Compound & Space group & Case & Theory & Remark & CBM effective mass [m_0] \\
\hline
W3MoTe8 & Pmm2 & (010) biaxial strain, ε∥ = +3%, ε⊥ = 0 & rev-vdW-DF2 & - & 0.58 \\
Ga5Al3Se8 & P3m1 & -2% biaxial strain in the (0001) plane & r2SCAN+D3(BJ) & - & 0.61 \\
Hf2ZrS5Se & P3m1 & (0001) biaxial strain, ε∥ = +1.5%, ε⊥ = 0 & PBE+D3(BJ) & - & 0.73 \\
barium chloride & Pnma & biaxial ε∥ = -2.25%, (100) plane & rSCAN & - & 0.65 \\
Pb2TiSnO6 & P4mm & - & GGA-PBEsol & doubtful & 0.76 \\
Pb2YNbO6 & Fm-3m & - & r2SCAN meta-GGA & - & 0.30 \\
In2AlBN4 & Pm & - & DFT-LDA & - & 0.21 \\
WMoSe3Te & P3m1 & biaxial ε∥ = -1.2%, (0001) plane & r2SCAN+D3(BJ) & doubtful & 0.60 \\